formula & case & theory & remark & result \\
\hline
bare Ti(0001) & ordered monolayer of the phosphonic acid C18H39O3P (R-PO(OH)2 → RPO3H* + ½ H2, R = octadecyl) & rev-vdW-DF2 & not checked against measurements; r2SCAN+rVV10's magnetism here may be an artefact; a small difference, which magnifies errors; at one density or more, without spin, though the layer may be magnetic; at one density or more, a packing that reacted further is lower, so the layer may not last & differential reaction energy per molecule from 3.85 to 4.49 molecules/nm² (negative = favorable) -6.8 eV \\
clean Re(0001) & ordered monolayer of the phosphonic acid C8H19O3P (R-PO(OH)2 → RPO3H* + ½ H2, R = octyl), 4.36 molecules/nm², 2 per cell & rev-vdW-DF2 & this kind of calculation missed its lab check & monolayer height, measured from the uncoated surface's highest atom to the molecules' highest atom with H omitted 10.9 Å \\
the reaction Ti(CH3)2Cp2* → Ti(CH3)2(Cp)* + (Cp)* on Si-terminated C54-TiSi2(111) precovered with 13.2 H per nm² & 1.82 nm² cell & optB88-vdW//rev-vdW-DF2 & the same calculation in rev-vdW-DF2 missed its lab check on clean surfaces' barriers; the surface itself rearranges; the layer rearranges into a lower form than its reference; the layer has a lower arrangement that the search missed; counts from the reactant's rearranged layer; the top may be too high, as its layer is in a higher form than the reactant's; the search may have missed a lower arrangement of the layer; may include a further rebuilding of the surface; a lower path may have been missed & energy barrier for the surface reaction from the adsorbed initial state 1.92 eV \\
Ge(100)-(2×1), with one SH and one H on each dimer, and every SH on the same side of the row & Hf atom (in Cl3Hf; bonded to 3 Cl, and to 2 S of the surface) of the adsorbed product of the step S-H* + HfCl4 → S-HfCl3* + HCl, coverage 0.78 per nm² & HSE06 ΔSCF on r2SCAN+rVV10 geometries & its lab check passed, but had no case like this; its calibration, in a metal, may not carry over; the product may have lower forms; less sure, as electrons probably drifted into a level that the hole pulls down; less sure for a transition metal in a compound & E$_B$(Hf 4f7/2) (adsorbate-free surface E$_{vac}$ = 0, calibrated to one experimental line) 21.75 eV \\
gaseous Si(allyl)Cl3 & name: (allyl)trichlorosilane & binary-encounter-Bethe (BEB) theory on G0W0 levels//ωB97X-D3(BJ) & not checked against measurements & total electron impact ionisation cross-section at 70 eV 20.5 Å²; total electron impact ionisation cross-section at 100 eV 19.7 Å²; total electron impact ionisation cross-section at 200 eV 15.2 Å²; total electron impact ionisation cross-section at 500 eV 8.72 Å²; total electron impact ionisation cross-section at 1000 eV 5.23 Å² \\
gaseous TiH3 & name: titanium trihydride & r2SCAN-D4//ωB97X-D3(BJ) & - & electron affinity (adiabatic) 1.14 eV \\
sphalerite-type CdTe & Cr atom occupying a Cd lattice site, net magnetization 4 μB (q = 0), 5 μB (q = -1) & DD-r2SCAN & such values missed their lab check & vertical luminescence energy for conduction-band electron capture, initial defect charge 0 0.18 eV; vertical photoionization energy for electron emission from charge state -1 0.51 eV; photon energy of vertical emission on hole capture at charge -1, if radiative 1.29 eV; vertical optical transition energy for hole ionization at q = 0 1.62 eV \\
amorphous ternary oxide containing indium and zinc in a mole ratio of 1 to 2 & In atom (bonded to 5 O; 2.98 Å from the defect) at interstitial H (charge +1; as a hydroxyl; nearest metals Zn at 2.5 Å, In at 2.6 Å, Zn at 2.6 Å, Zn at 2.6 Å and In at 3.0 Å) & LAK on r2SCAN geometries & such values missed their lab check, which had only other elements; a learned potential made the glass; includes a lasting rearrangement of the glass & C_Q (e²qQ/h) of ¹¹⁵In 158 MHz \\
CH$_3$CCH(a) → CH$_3$CC(a) + H(a) on CoSi$_2$(110)-Co/Si & - & r2SCAN+rVV10//rev-vdW-DF2 & the same calculation in rev-vdW-DF2 missed its lab check & energy barrier for the surface reaction from the adsorbed initial state 1.82 eV; transition-state energy relative to the gas-phase reactant -1.05 eV \\
short-circuited TiN(111)/Al$_{0.67}$Sc$_{0.33}$N(0001)/TiN(111) capacitor with a wurtzite film and Ti-terminated electrodes & 8 cation layers, zigzag-chain ordered alloy, rock-salt TiN lattice-matched to the film, abrupt monodomain, interfacial electrode metal plane at the top interface substituted by Mo, polarization directed away from the top interface & TASK on r2SCAN+rVV10 geometries & not checked against measurements; the electrode is strained by up to 5.6%; an electrode reconstructed & out-of-plane E-field in the film (negative if depolarizing) 5.0 MV/cm \\
dissociation of adsorbed H$_2$ into 2 adsorbed H on Mo(321) precovered with 1.8 ethylbenzene per nm² & 1.67 nm² cell, PhEt: ethylbenzene & harmonic transition-state theory on r2SCAN+rVV10//rev-vdW-DF2 & the same calculation in rev-vdW-DF2 missed its lab check on clean surfaces' barriers & log10 of the backward rate constant in site⁻¹ s⁻¹ at 300 °C and unit coverages 1.7; log₁₀ of the reaction probability per gas-surface collision at 300 °C, without blocking by the layer 0.0 \\
diffusion of the pair of substitutional Ta and a vacancy on Si sites along the (211) twin boundary in C11b MoSi2 & - & DFT-r2SCAN & not checked against measurements; may be too low, as the bulk's cell is small & segregation energy referenced to the identical defect in bulk MoSi$_2$ (negative values favor segregation) -3.00 eV \\
near-interfacial N-DB (backed by 2 Si, F added) in the Si$_3$N$_4$/Si(001) stack & a-Si$_3$N$_4$ side of interface 1, d = 4.4 Å & DFT-HSE06 & one site in one model; the site was built around H, so may be tight; a lower structure may be missing; not checked against measurements & F dissociation energy to an interstitial site 4.5 Å into a-Si$_3$N$_4$, E$_F$ at the Si VBM (positive if bound) -0.32 eV; F passivation (binding) energy vs. interstitial F at 4.5 Å depth in amorphous Si$_3$N$_4$, E$_F$ − E$_V$ = E$_g$/2 in Si, positive if bound -1.44 eV; energy gained by binding F, relative to interstitial F 4.5 Å into a-Si$_3$N$_4$, for E$_F$ at the Si conduction-band edge -2.57 eV \\
amorphous In-Ga-Zn-O (In:Ga:Zn = 1:1:4) & Zn atom (neighbours O at 1.89, 2.01 and 2.46 Å; nearest metal Zn at 2.87 Å; 1.51 Å from the defect) with the most spin in its sphere at an O vacancy with one H 2.2 Å away (charge 0; as H on metal; the missing O was bonded to 4 Zn; the metals nearest to the vacant site are Zn at 1.5 Å, Zn at 2.3 Å, Zn at 2.9 Å, Zn at 3.1 Å and Zn at 3.2 Å) & DFT-r2SCAN & not checked against measurements; a learned potential made the glass; it may ionize in a larger cell; the isotropic part lacks core polarization; this form is never the stable one in HSE06 & A$_{iso}$(⁶⁷Zn) 564 MHz; ⁶⁷Zn hyperfine tensor eigenvalue closest to zero 554 MHz; principal ⁶⁷Zn HFCC (middle in magnitude) 556 MHz; principal ⁶⁷Zn hyperfine coupling constant of largest magnitude 582 MHz \\
amorphous ternary oxide containing indium and zinc in a mole ratio of 2 to 1 & In atom (bonded to 5 O at 2.07 to 2.20 Å), pristine, quenched model 5 & r2SCAN with semicore states & such values missed their lab check, which had only other elements; a learned potential made the glass & C_Q (e²qQ/h) of ¹¹⁵In 191 MHz \\
amorphous In-Ga-Zn-O (In:Ga:Zn = 3:2:1) & O atom (bonded to 2 In and 2 Ga; 3.94 Å from the defect) at an O vacancy (charge +2; the missing O was bonded to 1 In and 2 Ga; nearest metals In at 1.9 Å, Ga at 2.2 Å, Ga at 2.7 Å, Ga at 3.4 Å and Ga at 3.5 Å) & DFT-r2SCAN & not checked against measurements; a learned potential made the glass; includes a lasting rearrangement of the glass; without the cell's charged background, about 0.2 eV higher per unit of positive charge; with the core hole its sign may differ & initial-state O 1s core-level binding energy shift relative to the O average in the defect-free film 0.59 eV; initial-state O 1s core-level binding energy shift relative to the same atom in the defect-free structure 0.23 eV \\